| Compound | System | Functional | Remark | Quadrupole coupling C_Q of ¹⁷O [MHz] | Field-gradient asymmetry η |
|---|---|---|---|---|---|
| low-density a-InGaZnO₄ model with ρ = 4.75 g·cm⁻³ | O atom (bonded to 1 In, 1 Ga and 1 Zn; to 1 Ga and 2 Zn without the defect; 2.65 Å from the defect) at an O vacancy (charge 0; the missing O was bonded to 2 In and 1 Ga; nearest metals In at 1.5 Å, Ga at 1.9 Å, Zn at 3.0 Å, In at 3.1 Å and Ga at 3.4 Å) | r²SCAN | such values missed their lab check; a learned potential made the glass; includes a lasting rearrangement of the glass | 5.16 | 0.63 |